Formula & Symmetry & System & Method & Remark & Result \\
\hline
Ta$_8$Ir & No. 139 & fixed V$_8$Ir cell & GGA-PBEsol & - & frequency of the lowest Γ-point optical mode (negative values denote imaginary frequencies) 137.8 cm^-1 \\
Fe$_2$Bi$_2$O$_7$ & No. 12 & - & r²SCAN & doubtful & frequency of the lowest Γ-point optical mode (negative values denote imaginary frequencies) -53.39 cm^-1 \\
Y$_6$CoO$_{12}$ & No. 148 & fixed Sc$_6$CoO$_{12}$ cell & r²SCAN & - & frequency of the lowest Γ-point optical mode (negative values denote imaginary frequencies) 119.5 cm^-1 \\
CaPd$_2$P$_4$ & No. 139 & - & HSE & - & frequency of the lowest Γ-point optical mode (negative values denote imaginary frequencies) 64.67 cm^-1 \\
TlSiS$_3$ & No. 162 & - & HSE06+D3 & - & frequency of the lowest Γ-point optical mode (negative values denote imaginary frequencies) 26.38 cm^-1 \\
FeAu7 & Fm-3m & - & EAM (force field) & not the ground state & frequency of the lowest Γ-point optical mode (negative values denote imaginary frequencies) 53.03 cm^-1 \\
FeBiTe & P21/c & - & r²SCAN & doubtful: the cells may differ in a second way, such as a distortion that only some of them made, so their differences needn't come from the stated change & frequency of the lowest Γ-point optical mode (negative values denote imaginary frequencies) 66.37 cm^-1 \\
Sc$_2$ZrIn & No. 123 & +2% biaxial strain parallel to (001), zero out-of-plane strain & r²SCAN & - & frequency of the lowest Γ-point optical mode (negative values denote imaginary frequencies) 105.7 cm^-1 \\
Mg$_2$CdHgTe$_4$ & No. 156 & - & HSE & - & frequency of the lowest Γ-point optical mode (negative values denote imaginary frequencies) 23.32 cm^-1 \\
InSiTe3 & C2/m & - & r2SCAN+rVV10 & - & frequency of the lowest Γ-point optical mode (negative values denote imaginary frequencies) 40.17 cm^-1 \\
ScZn$_3$AlO$_6$ & No. 160 & - & r²SCAN & - & frequency of the lowest Γ-point optical mode (negative values denote imaginary frequencies) 62.21 cm^-1; Tr(κ$_L$)/3 at 300 K 21.22 W/mK; 300 K lattice thermal conductivity (LTC) transverse to the c axis 27.11 W/mK; orientation-averaged phonon thermal conductivity at 300 K for isotopically pure material 22.27 W/mK \\
ferroelectric NaNO$_2$ & - & - & PBEsol+D3 & - & frequency of the lowest Γ-point optical mode (negative values denote imaginary frequencies) 134.7 cm^-1 \\